crystal	space group	case	theory	A(¹³C) principal value (smallest in magnitude) [MHz]	A(¹³C) principal value (second largest in magnitude) [MHz]	principal ¹³C hyperfine coupling constant of largest magnitude [MHz]	core contribution to A$_{iso}$(¹³C) [MHz]
4H-SiC	-	Sc-vacancy pair (Sc$_{\mathrm{Si}}$–v$_{\mathrm{C}}$), 4H polytype, charge -2, spin 1/2, on the hexagonal site of C and the quasi-cubic site of Si, about Cs symmetry, nucleus: C with 4 Si at 1.88 to 1.95 Å, 3.4 Å from the atom with the most spin, mean of 2 alike	HSE06 hybrid DFT	52.0	52.3	69.9	-5.31
C	Fd-3m	N on C's site next to O on C's site, charge 0, spin 1/2, about Cs symmetry, nucleus: C with 4 C at 1.54 to 1.55 Å, 2.51 Å from the atom with the most spin, mean of 2 alike	HSE06 hybrid DFT	13.2	13.8	17.9	-0.93